With PBEsol+SOC, we obtain for the (0001) hexagonal HoH₃O₃ surface (slab thickness = 3.5 Å) an E_vac − E_CBM of 3.38 eV.

Calculations on MnAsSeS₃ (No. 2) with HSE06 yield a net magnetic moment μ of 0.36 μB per atom.

With r2SCAN+SOC, we obtain for Pt (No. 139) a density of states within about 0.2 eV of the Fermi energy of 1.071 states/eV per atom and a mean Fermi velocity ⟨vF⟩ of 6.284 10⁵ m/s.

With r²SCAN, we obtain for Bi(Sn) in SnTi₃ (No. 221) (1 out of 8) an energy of substitution of 0.72 eV.

With PBEsol, we obtain for AgSr₂SbO₆ (No. 87) (remark: doubtful) a static dielectric constant of 19.3.

With PBEsol, we obtain for neutral Va(Nb) (site 1 of 3) in VNb₃TaN₅ (No. 156) (periodic cell with 40 atoms) a density of states within about 0.4 eV of the Fermi energy of 0.252 states/eV per atom.

With r2SCAN+rVV10, we obtain for neutral V(Al) (next to 8 Al, 1 Mo and 3 Nb) in Al₉MoNbTa (No. 8) (36-site supercell, all Δμ = 0 relative to the elemental phases) (remark: doubtful: it includes the strain energy of another functional's geometry) an E_form of 2.07 eV.

Calculations on the (1 0 0) GaZn₃Ba surface (No. 107) (slab thickness = 4.5 Å) with HSE12s yield an E_vac − EF of 2.83 eV.

With r2SCAN+rVV10, we obtain for In(Ge) (9-fold site) in Co₂CuGe₂ (No. 13) (1 out of 12) a density of states within about 0.4 eV of the Fermi energy of 0.472 states/eV per atom, a spin polarisation in the vicinity of the Fermi level of -6.03 %, a total magnetization of the cell of 5.277 μB and a largest atomic spin magnetic moment of 0.848 μB.

Calculations on Al₂Pt₄YMg (No. 166) with r²SCAN yield a density of states within about 0.2 eV of the Fermi energy of 0.400 states/eV per atom.

With MACE-MPA-0 (machine-learned potential), we obtain for neutral Co(Pt) (site 4 of 4) in Ni₃Pt₄CoSi₈ (No. 6) (32-site supercell, all Δμ = 0 relative to the elemental phases) an E_form of 0.32 eV.

Calculations on neutral V(H) in ScHCl (No. 166) (24-site supercell, all Δμ = 0 relative to the elemental phases) with r2SCAN+D3(BJ) yield an E_form of 1.06 eV.